DFT results

When Co at the Σ13 (510)[001] symmetric tilt grain boundary in fcc Cu (one solute atom per 0.98 nm²) is calculated with r2SCAN (remark: only its sign was checked against measurements), the ΔW_sep per solute atom (Rice-Wang), solute at the most stable site of either fracture surface, negative for embrittlement is 0.14 eV and the areal change in separation energy caused by the solute, for the most favorable site on either fracture surface is 0.02 J/m^2.

When P at the Rh/β-Si3N4 coincidence phase boundary, (111) plane of Rh against (0001) plane of β-Si3N4 (A = 1.56 nm² per solute, coincidence lattice of 25:3 surface meshes, azimuthal rotation 30°, Si3N4 strained by 2% and 2%) is calculated with RPBE (remark: the same calculation in r2SCAN missed its lab check; an idealized interface, with no sites tried inside the Si3N4), the Rice-Wang ΔW_sep per solute, solute retained on the cleaved Rh surface (< 0 embrittling) is -0.03 eV.

We ran PBEsol on aluminum at the Σ5 (310)[001] symmetric tilt grain boundary in bcc molybdenum (1 solute atom per 0.78 nm²) (remark: only its sign in r2SCAN was checked against measurements) and found that its ΔW_sep per solute atom (Rice-Wang), solute at the most stable site of either fracture surface, negative for embrittlement is -1.14 eV.

We ran r2SCAN on Al at the Σ9 symmetric tilt grain boundary with [1-10] tilt axis and (221) habit plane in fcc Rh (1 solute atom per 0.87 nm²) (remark: only its sign was checked against measurements; the host has moments that may be an artifact) and found that its ΔW_sep per solute atom (Rice-Wang), solute at the most stable site of either fracture surface, negative for embrittlement is -0.29 eV and its areal change in separation energy caused by the solute, for the most favorable site on either fracture surface is -0.05 J/m^2.

When Cl segregant at the N-terminated Cu(111)/WC-type TaN(0001) coincidence interface (A = 0.66 nm² per solute, coincidence lattice of 4:3 surface meshes, azimuthal rotation 30°, TaN strained by -0.6% and -0.6%) is calculated with RPBE (remark: the same calculation in r2SCAN missed its lab check; an idealized interface, with no sites tried inside the TaN; the fracture surfaces are metastable), the change in ideal work of separation per segregant atom, Rice-Wang thermodynamic model, segregant on the TaN fracture surface (negative if embrittling) is -4.79 eV.

We ran PBEsol on Cl at the (11-22)[1-100] symmetric tilt grain boundary of hcp Ru (1 solute atom per 0.95 nm²) (remark: only its sign in r2SCAN was checked against measurements) and found that its ΔW_sep per solute atom (Rice-Wang), solute at the most stable site of either fracture surface, negative for embrittlement is -5.48 eV.

We ran RPBE on S at the Σ9 symmetric tilt grain boundary with [1-10] tilt axis and (221) habit plane in fcc Ir (1 solute atom per 0.89 nm²) (remark: only its sign in r2SCAN was checked against measurements) and found that its effect of solute on work of separation, per solute atom, Rice-Wang (positive = cohesion-enhancing, negative = embrittling), without solute rearrangement to other surface sites is -2.33 eV.

When the (211) twin boundary of C11b WSi2 with an interstitial B atom (1 solute atom per 0.85 nm²) is calculated with PBEsol (remark: not checked against measurements), the effect of solute on work of separation, per solute atom, Rice-Wang (positive = cohesion-enhancing, negative = embrittling), without solute rearrangement to other surface sites is -0.41 eV.